| Compound | Case | Method | Remark | Result |
|---|---|---|---|---|
| the reaction N2O* → N2* + O* on Ru(0001) precovered with 1.3 hfac per nm² | 1.59 nm² cell, hfac: hexafluoroacetylacetonate | RPBE//rev-vdW-DF2 | - | energy barrier for the surface reaction from the adsorbed initial state 0.21 eV; reverse Ea relative to isolated adsorbed products 3.33 eV; TS energy vs. gas-phase reactant 0.10 eV |
| reaction SiHCl3* → SiCl3* + H* on Si-terminated IrSi(011) (axes b < a < c) precovered with 3.8 PF3 per nm² | slab cell with a surface area of 1.57 nm² | RPBE//rev-vdW-DF2 | the reactant is unbound in this method, so this means little | energy barrier for the surface reaction from the adsorbed initial state 1.38 eV |
| reaction MoCpN(CO)* → MoCpN* + CO* on Mo(110) precovered with 10.7 O per nm² | slab cell with a surface area of 1.12 nm² | optB88-vdW//rev-vdW-DF2 | the same calculation in rev-vdW-DF2 missed its lab check on clean surfaces' barriers; the layer rearranges into a higher form than its reference, and a lower one may exist; the layer has a lower arrangement that the search missed; the barrier may be far too high, as the path may not begin at the reactant's lowest pose | energy barrier for the surface reaction from the adsorbed initial state 1.34 eV |
| surface reaction SiH2I2* → SiH2I* + I* on silicon-terminated C54-TiSi2(111) precovered with 5.9 iodine atoms/nm² | slab cell with a surface area of 1.36 nm² | optB88-vdW//rev-vdW-DF2 | the same calculation in rev-vdW-DF2 missed its lab check on clean surfaces' barriers; the layer has a lower arrangement that the search missed; the surface itself rearranges | energy barrier for the surface reaction from the adsorbed initial state 1.49 eV; TS energy vs. gas-phase reactant 0.83 eV |
| elementary step CH3CH2CHC* → CH3CHCHC* + H* at the Co/Si-terminated (110) surface of CoSi2 | - | RPBE//rev-vdW-DF2 | - | energy barrier for the surface reaction from the adsorbed initial state 1.25 eV |
| the reaction IrCl(CO)3* → Ir(CO)3* + Cl* on Ir(111) precovered with 7.8 O per nm² | 1.03 nm² cell | RPBE//rev-vdW-DF2 | - | energy barrier for the surface reaction from the adsorbed initial state 0.74 eV; TS energy vs. gas-phase reactant 0.69 eV; ETS(covered) − ETS(clean), both relative to the gas phase 2.13 eV |
| cleavage of CH3CH2CH3* into CH3CHCH3* and H* on the Al/Cu-terminated (101) surface of θ-phase CuAl2 | - | r2SCAN+rVV10//rev-vdW-DF2 | the same calculation in rev-vdW-DF2 missed its lab check | energy barrier for the surface reaction from the adsorbed initial state 1.39 eV; TS energy vs. gas-phase reactant 1.12 eV |
| formation of SiH2CH3* and H* from SiH3CH3* on the Co/Si-terminated CoSi(100) slab with CO preadsorbed at a surface density of 3.4 nm⁻² | slab cell with a surface area of 1.17 nm² | RPBE//rev-vdW-DF2 | - | energy barrier for the surface reaction from the adsorbed initial state 0.27 eV; reverse Ea relative to isolated adsorbed products 0.37 eV; TS energy vs. gas-phase reactant -0.34 eV |
| elementary step SiFN(CH3)2* → SiN(CH3)2* + F* on the Si-terminated ZrSi2(021) surface, axes c < a < b | - | r2SCAN+rVV10//rev-vdW-DF2 | the same calculation in rev-vdW-DF2 missed its lab check; the barrier may be too low, as DFT didn't follow the whole path | energy barrier for the surface reaction from the adsorbed initial state 0.66 eV |
| formation of NiCl* and Cl* from NiCl2* on the Al/Ni-terminated NiAl(110) slab with CH3 preadsorbed at a surface density of 7.5 nm⁻² | slab cell with a surface area of 0.94 nm² | optB88-vdW//rev-vdW-DF2 | the same calculation in rev-vdW-DF2 missed its lab check on clean surfaces' barriers; the layer rearranges into a higher form than its reference, and a lower one may exist; the layer has a lower arrangement that the search missed; the saddle has no imaginary mode on a rigid slab; the barrier may be too low, as DFT didn't follow the whole path | energy barrier for the surface reaction from the adsorbed initial state 0.61 eV |
| acac dissociation from adsorbed AlH(acac) on Al-terminated Ni2Al3(10-11) | acac: acetylacetonate | r2SCAN+rVV10//rev-vdW-DF2 | the same calculation in rev-vdW-DF2 missed its lab check | energy barrier for the surface reaction from the adsorbed initial state 1.14 eV |
| the reaction Ru(Me-amd)2(CO)2* → Ru(Me-amd)2(CO)* + CO* on Al-terminated RuAl(100) precovered with 1.9 CH3CH(CH2)CH3 per nm² | 1.61 nm² cell, Me-amd: N,N'-dimethylacetamidinate | rev-vdW-DF2 | this method missed its lab check on clean surfaces' barriers; the saddle has no imaginary mode on a rigid slab; DFT didn't follow the whole path | energy barrier for the surface reaction from the adsorbed initial state 0.50 eV; TS energy vs. gas-phase reactant -2.03 eV |
| reaction Ti(CH3)2Cp2* → Ti(CH3)2(Cp)* + (Cp)* on Si-terminated TiSi(210) (axes b < c < a) | - | r2SCAN+rVV10//rev-vdW-DF2 | the same calculation in rev-vdW-DF2 missed its lab check; DFT didn't follow the whole path; the saddle is mainly another motion than the bond's breaking | energy barrier for the surface reaction from the adsorbed initial state 1.42 eV; TS energy vs. gas-phase reactant 0.30 eV |
| elementary step CHCHCCH(O)CH2CHCC* + * → CHCHCCHO* + CH2CHCC* on Rh(100) | - | rev-vdW-DF2 | this method missed its lab check | energy barrier for the surface reaction from the adsorbed initial state 0.64 eV |
| fluorine loss from adsorbed SiCl3F (SiCl3F* → SiCl3* + F*) on the Ni/Si-terminated NiSi(010) slab with bulk axes b < a < c | - | RPBE//rev-vdW-DF2 | only an estimate, as no saddle converged; the reactant is unbound in this method, so this means little | energy barrier for the surface reaction from the adsorbed initial state 0.75 eV |
| reaction SiHCl3* → SiCl3* + H* on Si-terminated PtSi(011) (axes b < a < c) precovered with 3.8 PF3 per nm² | slab cell with a surface area of 1.58 nm² | optB88-vdW//rev-vdW-DF2 | the same calculation in rev-vdW-DF2 missed its lab check on clean surfaces' barriers; the layer has a lower arrangement that the search missed | energy barrier for the surface reaction from the adsorbed initial state 0.51 eV; TS energy vs. gas-phase reactant -0.17 eV; ETS(covered) − ETS(clean), both relative to the gas phase -0.06 eV |